{"formula": "FeB-type titanium monosilicide", "sg": "No. 62", "xc": "HSE06", "remark": "without LO-TO splitting", "highest zone-center phonon [cm⁻¹]": 473}
{"formula": "Nb2PtPd", "sg": "P4/mmm", "xc": "optB88-vdW", "theoretical band gap [eV]": 0.00}
{"formula": "intermetallic NbCu₂", "sg": "No. 191", "xc": "HSE06", "remark": "without LO-TO splitting", "highest zone-center phonon [cm⁻¹]": 238}
{"formula": "barium lanthanum sulfide Ba₃La₄S₉", "sg": "No. 146", "xc": "AM05", "electron effective mass [electron masses]": 1.18}
{"formula": "bismuth scandium aluminum oxide Bi₂ScAlO₆", "sg": "No. 146", "xc": "r2SCAN", "formation energy [eV per atom]": -2.40}
{"formula": "Ta2W4Ru", "sg": "R-3m", "xc": "r2SCAN+SOC", "density of states within about 0.2 eV of the Fermi level [states/eV per atom]": 0.500}
{"formula": "indium aluminum gallium antimonide In₃Al₂GaSb₆", "sg": "No. 157", "xc": "PBE0-1/3", "theoretical band gap [eV]": 1.93}
{"formula": "calcium cobalt carbide Ca₃CoC₄", "sg": "No. 12", "xc": "r2SCAN", "lattice constant a [Å]": 15.19, "lattice constant b [Å]": 3.587, "lattice constant c [Å]": 4.614, "density [g/cm³]": 3.088, "mean distance to the nearest neighbour [Å]": 1.835, "β of the conventional cell [°]": 103.6}